Computed values

| crystal | space group | system | functional | remark | result |
|---|---|---|---|---|---|
| La2MnAuN | No. 123 | V_N⁰, cell size N_atoms = 30 | DFT-HSE06 | - | net spin magnetisation per cell 24.06 μB; largest atomic spin magnetic moment 4.004 μB |
| SrSiO3 (strontium metasilicate) | No. 221 | Ir_Sr, 1 of 8 replaced | DFT-PBEsol | - | net spin magnetisation per cell 3 μB; largest atomic spin magnetic moment 2.254 μB |
| PbZrO3 | Imma | Ga substituting for Pb, 1 in 8 | DFT-r2SCAN | - | net spin magnetisation per cell 1 μB |
| Li4Sr3Ge2N6 | No. 12 | V_Ge⁰, cell size N_atoms = 45 | DFT (LDA) | doubtful: the moment doesn't fit the electron count, so bands are partly filled on this k-mesh | net spin magnetisation per cell 3.852 μB; largest atomic spin magnetic moment 0.863 μB |